r2SCAN run on Ge4 Ni1 [I4/mmm, no. 139] finished: R at λ = 450 nm = 62 %, R at λ = 550 nm = 69 %, R at λ = 633 nm = 66 %, R at λ = 650 nm = 66 %
r2SCAN+rVV10 run on Pb1 Te3 [Im-3m, no. 229] finished: R at λ = 450 nm = 77 %, R at λ = 550 nm = 74 %, R at λ = 633 nm = 60 %, R at λ = 650 nm = 56 %
r2SCAN run on Al5 Sb1 Sr5 [P-6m2, no. 187] finished: R at λ = 450 nm = 51 %, R at λ = 550 nm = 46 %, R at λ = 633 nm = 55 %, R at λ = 650 nm = 56 %
r2SCAN run on Ca2 Cu4 P5 Pd2 [I4/mmm, no. 139] finished: R at λ = 450 nm = 40 %, R at λ = 550 nm = 38 %, R at λ = 633 nm = 33 %, R at λ = 650 nm = 32 %
r2SCAN+rVV10 run on In2SnAs3 [Imm2] finished: R at λ = 450 nm = 37 %, R at λ = 550 nm = 37 %, R at λ = 633 nm = 33 %, R at λ = 650 nm = 32 %
r2SCAN run on Ag1 Au2 Ca2 In3 Y1 [Amm2, no. 38] finished: R at λ = 450 nm = 50 %, R at λ = 550 nm = 59 %, R at λ = 633 nm = 66 %, R at λ = 650 nm = 67 %
r2SCAN run on Al4 Ga1 Zn4 [I4/mmm, no. 139] finished: R at λ = 450 nm = 88 %, R at λ = 550 nm = 85 %, R at λ = 633 nm = 79 %, R at λ = 650 nm = 78 %
r2SCAN run on Sr2Pd4Ga3Sn [P-4m2] finished: R at λ = 450 nm = 53 %, R at λ = 550 nm = 70 %, R at λ = 633 nm = 75 %, R at λ = 650 nm = 76 %
r2SCAN run on Cu2Hg2SF6 [Fd-3m] finished: R at λ = 450 nm = 9 %, R at λ = 550 nm = 7 %, R at λ = 633 nm = 9 %, R at λ = 650 nm = 9 %
r2SCAN run on CrRhPd2 [P4/mmm] finished: R at λ = 450 nm = 62 %, R at λ = 550 nm = 64 %, R at λ = 633 nm = 72 %, R at λ = 650 nm = 74 %
r2SCAN run on Sr4Mg3Ag [P4/mmm] finished: R at λ = 450 nm = 60 %, R at λ = 550 nm = 54 %, R at λ = 633 nm = 45 %, R at λ = 650 nm = 44 %
r2SCAN run on Ir1 Y1 Zn1 [P-62m, no. 189] finished: R at λ = 450 nm = 57 %, R at λ = 550 nm = 56 %, R at λ = 633 nm = 58 %, R at λ = 650 nm = 59 %
r2SCAN run on HfPd2Pt5 [Fmmm] finished: R at λ = 450 nm = 65 %, R at λ = 550 nm = 67 %, R at λ = 633 nm = 67 %, R at λ = 650 nm = 68 %
r2SCAN run on Cu3GeSe3S [Cm] finished: R at λ = 450 nm = 23 %, R at λ = 550 nm = 23 %, R at λ = 633 nm = 26 %, R at λ = 650 nm = 26 %
r2SCAN+rVV10 run on Sr2PdBi3 [Pmm2] finished: R at λ = 450 nm = 47 %, R at λ = 550 nm = 47 %, R at λ = 633 nm = 46 %, R at λ = 650 nm = 46 %
r2SCAN run on Ag1 Al2 Au1 Ca1 [Imm2, no. 44] finished: R at λ = 450 nm = 57 %, R at λ = 550 nm = 68 %, R at λ = 633 nm = 71 %, R at λ = 650 nm = 71 %